Within r2SCAN, for the best-conducting or the mean polarisation, Ta6Zn7 [R-3m] (remark: above a zero of ε1 at 1.49 eV that is too damped to count) is found to have an energy of the lowest plasmon for the best-conducting or the mean polarisation of 18.25 eV. cubic Sc₃SiN [Pm-3m] was studied in r2SCAN, for the best-conducting or the mean polarisation (remark: above a zero of ε1 at 0.75 eV that is too damped to count), where its energy of the lowest plasmon for the best-conducting or the mean polarisation equals 14.89 eV. trigonal Zn₆ScHfN₆ [P-3m1] was studied in r2SCAN, for the best-conducting or the mean polarisation, where its energy of the lowest plasmon for the best-conducting or the mean polarisation equals 1.18 eV. orthorhombic PdAl₄ [Ccce] was studied in r2SCAN, for the best-conducting or the mean polarisation, where its energy of the lowest plasmon for the best-conducting or the mean polarisation equals 15.03 eV. Within r2SCAN, for the best-conducting or the mean polarisation, Mn3Fe2Ge3 [P63/mcm] (remark: above a zero of ε1 at 1.07 eV that is too damped to count) is found to have an energy of the lowest plasmon for the best-conducting or the mean polarisation of 18.46 eV. Within r2SCAN, for the best-conducting or the mean polarisation, cubic LiPd₂Al₄ [Fd-3m] is found to have an energy of the lowest plasmon for the best-conducting or the mean polarisation of 2.40 eV. Within r2SCAN, for the best-conducting or the mean polarisation, rhombohedral Nd₁₄Cu₂P₆S₇ [R-3m] is found to have an energy of the lowest plasmon for the best-conducting or the mean polarisation of 1.86 eV. NiAlSi [Ima2] was studied in r2SCAN, for the best-conducting or the mean polarisation, where its energy of the lowest plasmon for the best-conducting or the mean polarisation equals 19.55 eV.